Q: What does r2SCAN+rVV10 give for the band of the Hf-O stretch of O bonded to C and Hf (one mode per cell) at the reacting site after the step Si-H* + Hf(MeCp)2Me(OMe) → Si-Hf(MeCp)2(OMe)* + CH4 on dimerized Si(100) slab (2×1 reconstruction, one terminal H per dimer atom) (1.2 nm² per periodic cell) (remark: the product may have lower forms)?
A: The d_avg of the bonds involved in the stretching mode is 1.928 Å and the axial component of the bond's Cartesian interatomic force constant is 20.4 eV/Å².

Q: What does RPBE give for Cu substituting for Si at the B20 CoSi(001)/Ti-terminated TiN(111) coincidence interface (solute coverage 1 atom per 1.15 nm², 6:15 coincidence cell, 0° rotation, TiN strained 1.5% and -2.4%) (remark: the same calculation in r2SCAN missed its lab check; an idealized interface, with no sites tried inside the TiN; the interface was relaxed in a higher electronic state; the conductor would break within itself first)?
A: The Rice-Wang ΔW_sep per solute, solute retained on the cleaved CoSi surface (< 0 embrittling) is 0.53 eV.